First-principles data

1. reaction Ru(dmpd)2* → Ru(dmpd)* + dmpd* on Ru(0001) precovered with 0.6 dmpd per nm², 1.59 nm² cell, dmpd: 2,4-dimethylpentadienyl: harmonic transition-state theory on rev-vdW-DF2 (remark: this method missed its lab check on clean surfaces' barriers; the path may rise further; any barrier to entering the layer is left out; only an estimate, as no saddle converged; may be too fast, as any rise to the separated fragments isn't counted) log10 of the reaction probability per collision from the gas (300 °C, if the layer doesn't block it) -2.5
2. unmodified rhodium (111), ordered monolayer of the phosphonic acid C4H11O3P (R-PO(OH)2 → RPO3H* + ½ H2, R = butyl), packing density 4.6 molecules/nm², 2 per supercell: rev-vdW-DF2 (remark: not checked against measurements) reaction energy per molecule (from the uncoated surface and the gas, negative if favourable) -1.73 eV, reaction energy per area (from the uncoated surface and the gas, negative if favourable) -7.9 eV/nm², work function of the uncoated surface 5.46 eV
3. excess chlorine atom in a-Al60Ti40, in one cell, at the highest saddle of the easiest endless path, with nearby atoms Ti 2.29, Ti 2.30, Ti 2.32, Al 2.39, Al 2.40 Å away, without zero-point energy: PBEsol on rescaled r²SCAN geometries (remark: not checked against measurements; the chain of hops may not join up in DFT; for H in metallic glasses such barriers are mostly above the measured ones; a learned potential made the glass) activation energy of permeation (per atom, from Cl2 gas) 1.14 eV
4. Ti2CN in I41/amd, Ir on N's site, an ordered alloy: DFT-r2SCAN Bader charge of Ir -1.33 e, magnetic moment of Ir 0 μB, relaxation volume 16.8 Å³, shortest Ir-Ti distance 2.34 Å, shortest Ir-C distance 3.05 Å
5. zinc blende indium(III) phosphide in F-43m, vacancy-assisted diffusion of substitutional zirconium on indium sites, path: the lowest for long-range travel, charge -2: DFT-HSE06 (remark: the same calculation in r2SCAN missed its lab check) migration volume (positive if pressure raises the barrier) 0.3 Å³, slope of the migration barrier with tensile biaxial strain in the (001) plane (minimum over orientations) -56 meV/%, slope of the migration barrier with tensile biaxial strain in the (001) plane (maximum over orientations) 73 meV/%, slope of the migration barrier with tensile strain under uniaxial stress along [110] (minimum over orientations) -34 meV/%, slope of the migration barrier with tensile strain under uniaxial stress along [110] (maximum over orientations) 58 meV/%
6. SiH2Cl2* → SiH2Cl* + Cl* on Co/Si-terminated CoSi(100) with 3.2 Me-amd per nm², 1.56 nm² cell, Me-amd: N,N'-dimethylacetamidinate: harmonic transition-state theory on r²SCAN+rVV10//rev-vdW-DF2 (remark: the same calculation in rev-vdW-DF2 missed its lab check on clean surfaces' barriers; the layer has a lower arrangement that the search missed; any barrier to entering the layer is left out; the slab's lower magnetic state isn't used) log10 of the reaction probability per collision from the gas (300 °C, if the layer doesn't block it) -3.2
7. amorphous phase of In-Ga-Zn-O with 1:3:2 cation stoichiometry, O atom (neighbours Ga at 1.82 Å (which has 4 O), Zn at 2.07 Å (4 O), Zn at 2.15 Å (5 O), In at 2.22 Å (5 O); 3.13 Å from the defect) at an O vacancy holding one H (charge -1; as H on metal; the missing O was bonded to 2 Ga and 2 Zn; nearest metals Ga at 1.8 Å, Zn at 2.2 Å, Ga at 2.4 Å, Zn at 3.3 Å and Ga at 3.6 Å): r²SCAN ΔSCF (remark: not checked against measurements; a learned potential made the glass; metals trap two of the electrons, and in HSE06 such forms are almost never as stable as charge +1; without the cell's charged background, about 0.2 eV higher per unit of positive charge) core-level O 1s binding-energy shift (relative to its element's mean in the defect-free film) -0.91 eV
8. Ge (germanium) in Fd-3m, substitutional Zn on the Ge site at a perfect screw dislocation, Burgers vector 1/2⟨110⟩, line along ⟨110⟩, core structure: glide set, reconstructed with a double period, one defect per 16.1 Å of line: dielectric-dependent r²SCAN hybrid on r²SCAN geometries (remark: the same calculation in r2SCAN missed its lab check in Si; an electronic state is unsure) binding energy to the dislocation (positive if they attract, charge -2) 0.39 eV
9. gaseous OsF5, name: osmium pentafluoride: G0W0@ωB97X-D3(BJ)//ωB97X-D3(BJ) (remark: not checked against measurements) binding energy of occupied level 7 (counted from the highest, with levels of like energy grouped) 16.1 eV, binding energy of occupied level 8 (counted from the highest, with levels of like energy grouped) 16.5 eV, binding energy of occupied level 9 (counted from the highest, with levels of like energy grouped) 16.9 eV, binding energy of occupied level 10 (counted from the highest, with levels of like energy grouped) 17.7 eV, binding energy of occupied level 11 (counted from the highest, with levels of like energy grouped) 18.2 eV, binding energy of occupied level 12 (counted from the highest, with levels of like energy grouped) 18.8 eV
10. diffusion of the pair of substitutional P and a vacancy on Al sites in bulk Al3Sc: RPBE (remark: the same calculation in r2SCAN missed its lab check) migration barrier 1.08 eV
11. 4H-silicon carbide, (O_i–Ga_Si) defect complex, 4H polytype, charge +1, on the Si site with 4 C at 1.88 to 1.89 Å and the C site with 4 Si at 1.88 to 1.90 Å, atom: O with 1 C at 1.31 Å, 1 Si at 1.69 Å and 1 Ga at 2.08 Å, part of the defect: DFT-r2SCAN Bader charge of O (ground state) -1.44 e
12. excess hydrogen atom in a-Cu60Zr40, most stable site in one supercell, with Zr atoms at 2.03, 2.05, 2.10 and 2.10 Å: DFT-r2SCAN (remark: a learned potential made the glass) vibrational frequency of H in the fixed host (lowest of three modes) 1020 cm⁻¹, vibrational frequency of H in the fixed host (middle of three modes) 1182 cm⁻¹, vibrational frequency of H in the fixed host (highest of three modes) 1255 cm⁻¹
13. the aqueous cleavage of the Si-Ge bond of SiH(GeH3)F-GeH3 (a cluster model of SiGe) by HF, 3 further explicit waters, etchant at 1 mol/L, associative path: ωB97M-V/C-PCM//B3LYP-D4 (remark: this method missed its lab check; in ωB97M-V/SMD it lies below a neighboring minimum, so is no barrier from that side) Gibbs energy of the first transition state relative to the separated reactants (Si-F forms and H transfer, 25 °C) 39.1 kJ/mol, Gibbs energy of the third transition state relative to the separated reactants (H transfer, 25 °C) 58.1 kJ/mol
14. θ-aluminium oxide, (V_Al–Hf_Al) defect complex, charge -1, spin 1/2, on the Al site with 4 O at a mean 1.77 Å and the Al site with 6 O at a mean 1.93 Å, about Cs symmetry, nucleus: Al with 4 O at 1.75 to 1.80 Å, 3.13 Å from the atom with the most spin, mean of 2 alike: r²SCAN on HSE06 geometries (remark: the isotropic part lacks core polarization) isotropic ²⁷Al hyperfine coupling a -1.25 MHz, axial ²⁷Al hyperfine coupling b (A∥ = a + 2b) 0.56 MHz
15. a-InGaZnO4 obtained at a quenching rate of 270 K ps⁻¹, In atom (bonded to 6 O; 2.57 Å from the defect) at an O vacancy with one H 4.0 Å away (charge -1; as H on metal; the missing O was bonded to 2 In and 1 Ga; the metals nearest to the vacant site are Zn at 1.7 Å, In at 2.0 Å, In at 2.5 Å, Zn at 3.0 Å and Ga at 3.5 Å): DFT-r2SCAN (remark: such values missed their lab check, which had only other elements; a learned potential made the glass; it may ionize in a larger cell; metals trap two of the electrons, and in HSE06 such forms are almost never as stable as charge +1; the sign means little, as η is near 1) quadrupole coupling C_Q of ¹¹⁵In -305 MHz, field-gradient asymmetry η 0.99
16. the reaction SiH3N(CH3)2* → SiH2N(CH3)2* + H* on Ni/Si-terminated NiSi(111) precovered with 0.6 iPr-dad per nm², 1.54 nm² cell, iPr-dad: 1,4-diisopropyl-1,4-diazabutadiene: harmonic transition-state theory on RPBE//rev-vdW-DF2 (remark: may be too fast, as any rise to the separated fragments isn't counted) log10 of the reaction probability per collision from the gas (300 °C, if the layer doesn't block it) -7.0
17. low quartz (silicon dioxide), (Zr_Si–Ga_Si) defect complex, charge 0, spin 1/2, about C1 symmetry, nucleus: Zr with 4 O at 1.90 to 2.05 Å, part of the defect, 2.05 Å from the atom with the most spin: r²SCAN on HSE06 geometries (remark: HSE06, which gave the structure, may spread the hole too far; the isotropic part lacks core polarization; in a test radical the isotropic part was over 25% off the all-electron value) axial ⁹¹Zr hyperfine coupling b (A∥ = a + 2b) -5.98 MHz
18. PSG with a cation fraction P/(P + Si) of 1/9 (model Si32P4O74), reaction P-O + HBr → P-Br + H-O of one molecule with one P-O bond, for one 1.55 Å bond taken as typical, with O (linking 1 P and 1 Si at 152°) displaced from the attacked P (4-fold coordinated by O): transition-state theory on r²SCAN+rVV10 (remark: not checked against measurements; the glass is a bond-switching model; rough, as the saddle's unstable mode wasn't resolved; no tunnelling or back reaction) log10 of the prefactor in s⁻¹ (including the zero-point term, 900 °C) 12.0
19. Si (001) (2×1 phase, H-capped elsewhere), band of the Si-Ge stretch of GeH3 bonded to Si (mixed with the motion of the slab's own bonds; one mode per cell) at the reacting site after the step Ge2H6(g) → GeH3* + GeH3* (at the two atoms of one dimer (bare Si and bare Sn)), cell area 2.4 nm²: rev-vdW-DF2 (remark: the product may have lower forms; less sure, as it couples to atoms that were held) harmonic wavenumber 397 cm-1
20. gas-phase reaction of RhCl(CO) with PH3 giving the oxidative-addition product RhH(PH2)Cl(CO): PBE0-D3(BJ)//ωB97X-D3(BJ) (remark: the same calculation in ωB97M-V missed its lab check on activation energies) activation enthalpy at 298 K (from separated reactants, singlet path) -82.4 kJ/mol
21. InAl7N8 in Cm, point defect Ce_Al, chemically ordered alloy, 2a site, 4 N neighbors, mean bond length 1.91 Å: DFT-HSE06 (remark: not checked against measurements) highest stable charge 1 e, lowest stable charge 0.00 e
22. AbBcA BaCcB-stacked bilayer In2S3 (α-In2Se3 structure) with the tetrahedral sides facing outward, layers pressed together at 4 GPa, registry given from bottom to top, anions as capital letters: rev-vdW-DF2 with spin-orbit coupling (remark: not checked against measurements; a layer's own planes slip at some shifts, so it may keep its form only by symmetry) valence band maximum relative to the vacuum above (at 0.41 of the way from Γ to K) -5.271 eV, share of the valence band maximum on layer 1 from the bottom 50 %, share of the valence band maximum on layer 2 from the bottom 50 %, conduction band minimum relative to the vacuum above (at Γ) -4.693 eV, share of the conduction band minimum on layer 1 from the bottom 50 %, share of the conduction band minimum on layer 2 from the bottom 50 %
23. amorphous phase of In-Ga-Zn-O with 3:1:1 cation stoichiometry, Zn atom (bonded to 4 O; 3.63 Å from the defect) at an O vacancy holding one H (charge -1; as H on metal; the missing O was bonded to 2 In, 1 Ga and 1 Zn; nearest metals Zn at 2.0 Å, Ga at 2.1 Å, In at 2.3 Å, In at 2.5 Å and In at 3.2 Å): LAK on r²SCAN geometries (remark: such values missed their lab check; a learned potential made the glass; it may ionize in a larger cell; metals trap two of the electrons, and in HSE06 such forms are almost never as stable as charge +1) quadrupole coupling C_Q of ⁶⁷Zn -29.2 MHz
24. N2O(ads) on CH2CHCH2-precovered Mo(110) with a CH2CHCH2 areal density of 2.7 × 10^14 cm⁻², surface cell area 1.12 nm²: rev-vdW-DF2 (remark: this method missed its lab check on clean surfaces; an adsorbed state may be short-lived; it may split as it lands) adsorption energy (negative if bound) -3.17 eV